{"formula": "an O vacancy with added 2 F near the interface of amorphous La2O3 on amorphous HfO2", "case": "0.5 Å into the amorphous HfO2 from interface 1", "xc": "HISS", "remark": "one site in one model; a metastable level in HSE06; includes a wider rearrangement of the stack; involves a charge at which the stack's own anions bond to each other; its depth differs with its charge; the same calculation in HSE06 missed its lab check", "Fermi level above the amorphous La2O3 VBM at which charge states +2 and +1 have equal formation energy [eV]": 2.67}
{"formula": "4H-SiC", "sg": "P63mc, No. 186", "case": "Be-for-Si substitution complexed with a vanadium-for-Si substitution, 4H polytype, charge -1, on the Si site with 4 C at 1.88 to 1.89 Å and the Si site with 4 C at 1.89 to 1.90 Å, atom: Be with 4 C at 1.86 to 2.05 Å, part of the defect", "xc": "r²SCAN", "ground-state q_Bader(Be) [e]": 1.64}
{"formula": "V_O with 2 N substituting for 2 adjacent O, near the amorphous ZrO2/amorphous Al2O3 interface", "case": "0.1 Å into the a-Al2O3 from interface 1", "xc": "HSE", "remark": "one site in one model; a metastable level; involves a charge at which two N have bonded as N2 or its anion; a nearby site is lower; a lower state of another sort isn't counted; includes a wider rearrangement of the stack; this method missed its lab check", "Fermi level above the amorphous ZrO2 VBM at which charge states +5 and +4 have equal formation energy [eV]": 2.17}
{"formula": "hydroxylated (101) face of α-cristobalite SiO2 with 4.9 OH nm⁻² present as single silanols", "case": "band of the antisymmetric C-H stretch of CH3 bonded to C (the higher in wavenumber of 2 such; one mode per cell) at the reacting site after the step O-MoCl4* + BEt3 → O-MoEtCl3* + BEt2Cl (earlier: MoCl5 binds at O-H and loses Cl as HCl), simulation cell of 1.6 nm²", "xc": "GGA-PBEsol", "remark": "the product may have lower forms", "average length of the bonds undergoing the stretching vibration [Å]": 1.107}
{"formula": "interstitial N at the (110) twin boundary in MnP-type NiSi", "case": "1.47 solute atoms per nm²", "xc": "LAK + Landauer transport", "remark": "the same calculation in r2SCAN missed its lab check on pure metals' clean boundaries; may not be converged", "solute-induced increase in specific grain boundary resistance [fΩ m²]": 0.61, "AR [fΩ m²]": 1.80, "average probability of electron reflection [%]": 51.9, "Landauer G/A [×10¹⁵ S/m²]": 0.2882}
{"formula": "hexagonal GaN", "case": "nearest-neighbor Al(Ga)–H(i) pair, spin-polarized, total moment 1 μB at charge state 0 and 0 μB at charge state -1", "xc": "HISS", "remark": "one charge is never the lowest (negative U); the pair isn't bound at some charges; this method missed its lab check", "(-1/0) CTL above the VBM [eV]": 2.26, "(-1/0) CTL below the CBM [eV]": 1.80}
{"formula": "Ruddlesden-Popper Sr4Ti3O10 with 1 Pb for Sr in 2 formula units", "case": "stress-free, space group P1, the ideal Ruddlesden-Popper cell's axes a ≤ b", "xc": "GGA-PBEsol", "remark": "the same calculation in r2SCAN+rVV10 missed its lab check; the cell is polar, so this may be a frozen ferroelectric's response", "soft-mode frequency along the a axis [1/cm]": 50, "ω_soft (E ∥ b) [1/cm]": 57, "c-axis soft-mode frequency [1/cm]": 86, "fractional soft-mode contribution to ε_ion along a": 0.74, "fractional soft-mode contribution to ε_ion along b": 0.21, "relative contribution of the soft mode to the lattice dielectric constant along c": 0.11}
{"formula": "bixbyite In2O3", "case": "nearest-neighbor C(O)–Ga(In) pair, +3 charge state, spin-1/2, at the In site with 6 O neighbors at an average distance of 2.19 Å, near-C1 symmetry", "xc": "r2SCAN on HSE06 geometries", "remark": "probably depends on the cell's size", "total spin population on the C atoms [electrons]": 0.02, "total spin population on the Ga atoms [electrons]": 0.02, "total spin population on the In atoms [electrons]": 0.42, "total spin population on the O atoms [electrons]": 0.54}